Simulation summary

- ordered Mg0.75Zn0.25Se (P-43m): perturbation theory (r2SCAN) electronic relative permittivity εel provided to AMSET 4.7
- ordered Mg0.5Hg0.5Se0.5S0.5 (P3m1), temperature: 900, bands: hse06, carriers: electrons, doping: 19: perturbation theory (r2SCAN) electronic relative permittivity εel provided to AMSET 6.2
- ordered Mg0.75Zn0.25Te (I-42m), temperature: 900, bands: hse06, carriers: holes, doping: 19: perturbation theory (r2SCAN) electronic relative permittivity εel provided to AMSET 5.5
- ordered MgGe0.5Si0.5N2 (Pc), temperature: 600, bands: hse06, carriers: electrons, doping: 19: perturbation theory (r2SCAN) electronic relative permittivity εel provided to AMSET 4.3
- Mg2 S3 Zn1 (Cc): perturbation theory (r2SCAN) electronic relative permittivity εel provided to AMSET 4.2
- K2 Se3 Zr1 (Cmc21): perturbation theory (r2SCAN) electronic relative permittivity εel provided to AMSET 4.4
- Ge1 O4 Ti1 (Cmmm): perturbation theory (r2SCAN) electronic relative permittivity εel provided to AMSET 5.4
- Sc2 Se2 Te1 (Immm): perturbation theory (r2SCAN) electronic relative permittivity εel provided to AMSET 9.5
- Al2 S5 Zn2 (C2), temperature: 300, bands: hse06, carriers: electrons, doping: 19: perturbation theory (r2SCAN) electronic relative permittivity εel provided to AMSET 4.9
- stannite Cu2HgSiTe4, temperature: 900, bands: hse06, carriers: electrons, doping: 19: perturbation theory (r2SCAN) electronic relative permittivity εel provided to AMSET 13.9
- ZrGeTe4 (Cmc21): perturbation theory (r2SCAN) electronic relative permittivity εel provided to AMSET 13.5
- BaCu2SnS4 (P3121), temperature: 900, bands: hse06, carriers: holes, doping: 19: perturbation theory (r2SCAN) electronic relative permittivity εel provided to AMSET 7.9
- inverse spinel zinc orthostannate (Imma): perturbation theory (r2SCAN) electronic relative permittivity εel provided to AMSET 4.1
- CsGaS2-mC16: perturbation theory (r2SCAN) electronic relative permittivity εel provided to AMSET 3.5
- C1 Cl1 La1 N2 (P21/m): perturbation theory (r2SCAN) electronic relative permittivity εel provided to AMSET 4.4
- zinc indium telluride (I-4): perturbation theory (r2SCAN) electronic relative permittivity εel provided to AMSET 8.7
- Ba4 Bi2 O1 (I4mm), temperature: 600, bands: hse06, carriers: holes, doping: 19: perturbation theory (r2SCAN) electronic relative permittivity εel provided to AMSET 8.8
- MgGe2O3 (Pnma): perturbation theory (r2SCAN) electronic relative permittivity εel provided to AMSET 5.4
- Ca2 Cd1 Sb2 (Pnma): perturbation theory (r2SCAN) electronic relative permittivity εel provided to AMSET 11.0
- skippenite (Bi2TeSe2) (R-3m): perturbation theory (r2SCAN) electronic relative permittivity εel provided to AMSET 18.8
- BaAgSeF (P4/nmm), temperature: 300, bands: hse06, carriers: electrons, doping: 19: perturbation theory (r2SCAN) electronic relative permittivity εel provided to AMSET 5.1
- Cu1 Rb2 Ta1 Te4 (Fddd), temperature: 600, bands: hse06, carriers: electrons, doping: 19: perturbation theory (r2SCAN) electronic relative permittivity εel provided to AMSET 5.6
- Bi1 Lu1 Te3 (R3m): perturbation theory (r2SCAN) electronic relative permittivity εel provided to AMSET 13.4
- Ag2MgSiTe4 (I-4): perturbation theory (r2SCAN) electronic relative permittivity εel provided to AMSET 7.9